Simulation summary

We ran PBE on ordered In1.5Al0.5O3 (space group No. 8) and found that its calculated lowest direct bandgap is 1.274 eV.